Within DFT-r2SCAN, Zr-doped β-Ga2O3 (C2/m, 4.17% of Ga sites substituted, 1.6×10²¹ cm⁻³) (neutral dopants periodically arranged on C_s sites with 6-fold oxygen coordination, undoped lattice constants from r2SCAN, SOC omitted) (remark: not checked against measurements) is found to have a ΔE_VBM (doped minus undoped, host cores aligned) of -0.068 eV, a spectral weight retained by the valence band edge of 94 %, a percentage contribution of zirconium to the valence band maximum (VBM) of 0.0 %, a host-core-aligned shift of the conduction band minimum (CBM) with doping of 0.063 eV, a fraction of spectral weight preserved at the conduction band edge of 95 % and a Zr contribution to the conduction band minimum of 0.9 %.

heavily Te-doped Si3Ge (P-4m2) with 6.25% substitution on the Ge sublattice (7.5×10²⁰ cm⁻³) (atomically ordered alloy, neutral dopants on a regular lattice, r2SCAN cell of the dopant-free crystal, SOC off) was studied in LAK on r²SCAN geometries (remark: not checked against measurements), where its ΔE_VBM (doped minus undoped, host cores aligned) equals -0.084 eV, its spectral weight retained by the valence band edge equals 98 %, its percentage contribution of tellurium to the valence band maximum (VBM) equals 2.4 %, its host-core-aligned shift of the conduction band minimum (CBM) with doping equals -0.348 eV, its fraction of spectral weight preserved at the conduction band edge equals 78 % and its Te contribution to the conduction band minimum equals 9.3 %.

Within DFT-r2SCAN, In2O3:Sn (Ia-3, [Sn] = 9.5×10²⁰ cm⁻³, 3.12% of In sites) (neutral dopant in a periodic supercell, site coordinated by 6 O, undoped r2SCAN lattice parameters, site symmetry -3, without SOC) (remark: not checked against measurements; another form is close in energy, and other methods may prefer it) is found to have a ΔE_VBM (doped minus undoped, host cores aligned) of -0.039 eV, a spectral weight retained by the valence band edge of 96 %, a percentage contribution of tin to the valence band maximum (VBM) of 0.1 %, a host-core-aligned shift of the conduction band minimum (CBM) with doping of -0.092 eV, a fraction of spectral weight preserved at the conduction band edge of 99 % and a Sn contribution to the conduction band minimum of 2.3 %.

Within TASK on r²SCAN geometries, 3C-SiC (F-43m) with Ge on 6.25% of the C sites (3.0×10²¹ cm⁻³) (periodic array of neutral dopants, at the undoped r2SCAN lattice, no spin-orbit coupling) (remark: not checked against measurements) is found to have a ΔE_VBM (doped minus undoped, host cores aligned) of 0.721 eV, a spectral weight retained by the valence band edge of 56 % and a percentage contribution of germanium to the valence band maximum (VBM) of 24 %.

2H-phase MoTe2 (P63/mmc) with 4.17% Re-for-Mo substitution (dopant concentration 5.4×10²⁰ cm⁻³) (bulk layered crystal, periodic array of neutral dopants, at the undoped r2SCAN+rVV10 lattice, site symmetry mm2, no spin-orbit coupling) was studied in TASK on r²SCAN+rVV10 geometries (remark: not checked against measurements; another form is close in energy, and other methods may prefer it), where its ΔE_VBM (doped minus undoped, host cores aligned) equals -0.024 eV, its spectral weight retained by the valence band edge equals 97 %, its percentage contribution of rhenium to the valence band maximum (VBM) equals 3.9 %, its minority-spin VBM minus majority-spin VBM equals 0.036 eV, its host-core-aligned shift of the conduction band minimum (CBM) with doping equals -0.028 eV and its fraction of spectral weight preserved at the conduction band edge equals 82 %.

Sb-doped ZnO (P63mc, 6.25% of Zn sites substituted, 2.6×10²¹ cm⁻³) (periodic array of neutral dopants, at the undoped r2SCAN lattice, site symmetry 1, no spin-orbit coupling) was studied in LAK on r²SCAN geometries (remark: not checked against measurements; another form is close in energy, and other methods may prefer it), where its ΔE_VBM (doped minus undoped, host cores aligned) equals -0.004 eV, its spectral weight retained by the valence band edge equals 71 %, its percentage contribution of antimony to the valence band maximum (VBM) equals 0.8 %, its host-core-aligned shift of the conduction band minimum (CBM) with doping equals 0.675 eV, its fraction of spectral weight preserved at the conduction band edge equals 67 % and its Sb contribution to the conduction band minimum equals 12 %.

Within TASK on r²SCAN geometries, Si3Ge (P-4m2) with Sn on 2.08% of the Si sites (7.5×10²⁰ cm⁻³) (ordered alloy, periodic array of neutral dopants, site beside 2 Si and 2 Ge, at the undoped r2SCAN lattice, site symmetry mm2, no spin-orbit coupling) (remark: not checked against measurements; another form is close in energy, and other methods may prefer it) is found to have a ΔE_VBM (doped minus undoped, host cores aligned) of 0.030 eV, a spectral weight retained by the valence band edge of 98 %, a percentage contribution of tin to the valence band maximum (VBM) of 3.3 %, a host-core-aligned shift of the conduction band minimum (CBM) with doping of 0.005 eV, a fraction of spectral weight preserved at the conduction band edge of 98 % and a Sn contribution to the conduction band minimum of 1.7 %.

ZnO (P63mc) with H on 2.08% of the O sites (8.8×10²⁰ cm⁻³) (periodic array of neutral dopants, at the undoped r2SCAN lattice, site symmetry 3m, no spin-orbit coupling) was studied in DFT-r2SCAN (remark: not checked against measurements; another form is close in energy, and other methods may prefer it), where its ΔE_VBM (doped minus undoped, host cores aligned) equals -0.035 eV, its spectral weight retained by the valence band edge equals 91 %, its percentage contribution of hydrogen to the valence band maximum (VBM) equals 0.0 %, its host-core-aligned shift of the conduction band minimum (CBM) with doping equals 0.136 eV, its fraction of spectral weight preserved at the conduction band edge equals 96 % and its H contribution to the conduction band minimum equals 2.1 %.

3C-SiC (F-43m) with Te on 6.25% of the C sites (3.0×10²¹ cm⁻³) (periodic array of neutral dopants, at the undoped r2SCAN lattice, no spin-orbit coupling) was studied in DFT-r2SCAN (remark: not checked against measurements), where its ΔE_VBM (doped minus undoped, host cores aligned) equals 0.172 eV, its spectral weight retained by the valence band edge equals 77 %, its percentage contribution of tellurium to the valence band maximum (VBM) equals 21 %, its host-core-aligned shift of the conduction band minimum (CBM) with doping equals -0.395 eV, its fraction of spectral weight preserved at the conduction band edge equals 96 % and its Te contribution to the conduction band minimum equals 7.3 %.

W-doped SnO2 (P42/mnm, 2.08% of Sn sites substituted, 5.7×10²⁰ cm⁻³) (neutral dopants arranged periodically, fixed undoped r2SCAN cell, without spin-orbit interaction) was studied in DFT-r2SCAN (remark: not checked against measurements), where its ΔE_VBM (doped minus undoped, host cores aligned) equals -0.023 eV, its spectral weight retained by the valence band edge equals 98 %, its percentage contribution of tungsten to the valence band maximum (VBM) equals 0.0 %, its minority-spin VBM minus majority-spin VBM equals 0.000 eV, its host-core-aligned shift of the conduction band minimum (CBM) with doping equals 0.037 eV and its fraction of spectral weight preserved at the conduction band edge equals 93 %.

Bi-doped InP (F-43m, 6.25% of P sites substituted, 1.2×10²¹ cm⁻³) (periodically repeated neutral impurity, at the pure host's r2SCAN+rVV10 lattice constants, SOC not included) was studied in DFT-r2SCAN (remark: not checked against measurements), where its ΔE_VBM (doped minus undoped, host cores aligned) equals 0.191 eV, its spectral weight retained by the valence band edge equals 86 %, its percentage contribution of bismuth to the valence band maximum (VBM) equals 14 %, its host-core-aligned shift of the conduction band minimum (CBM) with doping equals 0.026 eV, its fraction of spectral weight preserved at the conduction band edge equals 94 % and its Bi contribution to the conduction band minimum equals 1.6 %.

2H-MoTe2 (P63/mmc) with Ta on 12.5% of the Mo sites (1.6×10²¹ cm⁻³) (bulk layered crystal, periodic array of neutral dopants, at the undoped r2SCAN+rVV10 lattice, no spin-orbit coupling) was studied in HSE06 on r²SCAN+rVV10 geometries (remark: not checked against measurements), where its ΔE_VBM (doped minus undoped, host cores aligned) equals 0.182 eV, its spectral weight retained by the valence band edge equals 90 %, its percentage contribution of tantalum to the valence band maximum (VBM) equals 7.7 %, its minority-spin VBM minus majority-spin VBM equals 0.085 eV, its host-core-aligned shift of the conduction band minimum (CBM) with doping equals 0.091 eV and its fraction of spectral weight preserved at the conduction band edge equals 93 %.

Ti-doped SnO2 (P42/mnm, 2.08% of Sn sites substituted, 5.7×10²⁰ cm⁻³) (neutral dopants arranged periodically, fixed undoped r2SCAN cell, without spin-orbit interaction) was studied in DFT-r2SCAN (remark: not checked against measurements), where its ΔE_VBM (doped minus undoped, host cores aligned) equals 0.017 eV, its spectral weight retained by the valence band edge equals 99 %, its percentage contribution of titanium to the valence band maximum (VBM) equals 0.0 %, its host-core-aligned shift of the conduction band minimum (CBM) with doping equals 0.070 eV, its fraction of spectral weight preserved at the conduction band edge equals 97 % and its Ti contribution to the conduction band minimum equals 0.4 %.

Within LAK on r²SCAN geometries, antimony-doped SnO2 (space group P42/mnm) with 6.25% of the tin substituted (1.7×10²¹ dopant atoms/cm³) (neutral dopants arranged periodically, fixed undoped r2SCAN cell, without spin-orbit interaction) (remark: not checked against measurements) is found to have a ΔE_VBM (doped minus undoped, host cores aligned) of -0.064 eV, a spectral weight retained by the valence band edge of 98 %, a percentage contribution of antimony to the valence band maximum (VBM) of 0.0 %, a host-core-aligned shift of the conduction band minimum (CBM) with doping of -0.266 eV, a fraction of spectral weight preserved at the conduction band edge of 97 % and a Sb contribution to the conduction band minimum of 7.8 %.

N-substituted 4H-SiC (P63mc, dopant concentration 7.6×10²⁰ cm⁻³, 1.56% of C positions) (periodically repeated neutral dopants, k site coordinated by 4 Si, r2SCAN lattice constants of the pristine host, site symmetry 3m, no SOC) was studied in LAK on r²SCAN geometries (remark: not checked against measurements; another form is close in energy, and other methods may prefer it), where its ΔE_VBM (doped minus undoped, host cores aligned) equals -0.026 eV, its spectral weight retained by the valence band edge equals 97 %, its percentage contribution of nitrogen to the valence band maximum (VBM) equals 0.4 %, its host-core-aligned shift of the conduction band minimum (CBM) with doping equals -0.093 eV, its fraction of spectral weight preserved at the conduction band edge equals 94 % and its N contribution to the conduction band minimum equals 1.9 %.

rhombohedral (R3m) InGaZnO4 in which 6.25% of the In is replaced by Tl ([Tl] = 7.7×10²⁰ cm⁻³) (crystal with separate Ga and Zn layers, neutral dopants in a periodic supercell, undoped r2SCAN lattice parameters, without SOC) was studied in DFT-r2SCAN (remark: not checked against measurements), where its ΔE_VBM (doped minus undoped, host cores aligned) equals 0.003 eV, its spectral weight retained by the valence band edge equals 100 %, its percentage contribution of thallium to the valence band maximum (VBM) equals 0.1 %, its host-core-aligned shift of the conduction band minimum (CBM) with doping equals -0.070 eV, its fraction of spectral weight preserved at the conduction band edge equals 98 % and its Tl contribution to the conduction band minimum equals 4.6 %.